First-principles data

- unsupported 8-cation-layer ZrO2 (112) slab cleaved from the tetragonal P42/nmc phase, indexed on a 3.6 × 3.6 × 5.2 Å cell, with 5 H2O taken up on each face per 37 Å² cell: r²SCAN+rVV10 (remark: not checked against measurements; it may have no barrier to the lower form; only metastable) avg. M–OH bond length (surface OH, bound to 3 cations) 2.35 Å, average Bader charge per surface OH group with 3 cation neighbors -0.70 e, average charge from Bader analysis for surface H2O not attached to any cation -0.01 e, average M–H2O bond length for surface H2O coordinated to 1 cation 2.45 Å, mean QTAIM charge of surface H2O with 1 nearest-neighbour cation -0.02 e